Simulation summary

Task: estimate the DFT (PBEsol) result for N3 Ti1 V1 Zr1 (P3m1) ([11-20], [0001] shear strain component = +1.5%).
Answer: ⟨dNN⟩ 2.105 Å, min. V–1NN distance 2.066 Å and longest V bond length in the first coordination shell 2.109 Å

Task: estimate the DFT (PBE) result for iron (I4/mmm) ([100], [001] shear strain component = +4.5%).
Answer: ⟨dNN⟩ 2.419 Å, min. Fe–1NN distance 2.419 Å and longest Fe bond length in the first coordination shell 2.552 Å

Q: What does DFT (PBE) give for Ag1 Au2 Cu1 (P4/mmm) (lattice parameters set to AgCuZn2 values)?
A: The ⟨dNN⟩ is 2.629 Å and the mean bond length between the Au site and its 13 nearest neighbours is 2.797 Å.

Task: estimate the DFT (PBEsol) result for a sheet of indium(III) chloride.
Answer: ⟨dNN⟩ 2.526 Å, geometric thickness (center to center of the outermost atoms) 2.897 Å, a-axis length 6.421 Å and mean bond length between the In site and its 6 nearest neighbours 2.526 Å

Task: estimate the DFT (PBE) result for Al1 As1 In1 P1 (P3m1) (uniaxial strain ∥ [11-20]: +4.5%, transverse dimensions constant).
Answer: ⟨dNN⟩ 2.520 Å, min. Al–1NN distance 2.486 Å and longest Al bond length in the first coordination shell 2.537 Å

Task: estimate the DFT-LDA result for C1 N1 Nb1 Ta1 (R3m) (ε_biax = +3% in the (11-20) plane, all other strains zero).
Answer: ⟨dNN⟩ 2.199 Å, min. Ta–1NN distance 2.173 Å and longest Ta bond length in the first coordination shell 2.305 Å

Q: What does PBE+D3(BJ) give for Br1 Cl1 N2 Ti2 (Pmm2) (ε_biax = +1.5% in the (001) plane, all other strains zero)?
A: The ⟨dNN⟩ is 2.183 Å, the min. N–1NN distance is 2.006 Å and the longest N bond length in the first coordination shell is 2.027 Å.

Q: What does r²SCAN+D3(BJ) give for Nb3 Re1 S4 Se4 (P3m1) (ε_biax = +2% in the (0001) plane, all other strains zero)?
A: The ⟨dNN⟩ is 2.506 Å, the min. Se–1NN distance is 2.533 Å and the longest Se bond length in the first coordination shell is 2.617 Å.